DFT results

SnS-structured monolayer GeS, uniform polarization reversal at fixed lattice by r2SCAN (remark: not checked against measurements) -> polarisation switching barrier 678.17 meV per 4-atom cell